Within HISS, GaB₂N₂P (P3m1, No. 156) (in the unit cell of AlB₂N₂P) is found to have a calculated band gap E_g of 0.00 eV.

ScAuS₂ (R3m, No. 160) was studied in PBEsol, where its CBM effective mass equals 0.42 mₑ.

Within WC, TiGa₂Al (I4/mmm, No. 139) is found to have an electronic DOS in a window of about ±0.2 eV centered on the Fermi energy of 0.409 states/eV per atom and an average electron speed at the Fermi level of 4.879 10⁵ m/s.

Within PBEsol, chalcopyrite CdSnAs2 (I-42d) (-0.8% biaxial strain in the (110) plane) is found to have an out-of-plane strain normal to (110) of 0.639 %.